Computed values

Q: What does PBEsol give for Pd₂Ag₁₁Zn₇ (P4/mmm)?
A: The formation energy is -0.15 eV/atom.

Q: What does r2SCAN+rVV10 give for Sn₄S₅ (I4/m)?
A: The transport spin polarization (negative if minority spins dominate) is 0.00 %, the rms electron velocity at the Fermi level is 5.43 10⁵ m/s, the minimum plasma frequency over all directions is 3.16 eV, the ρ0λ is 23.5 10⁻¹⁶ Ω m², the ρλ figure of merit along the optimum axis is 18.4 10⁻¹⁶ Ω m² and the (ρλ)_max (worst axis) is 27.4 10⁻¹⁶ Ω m².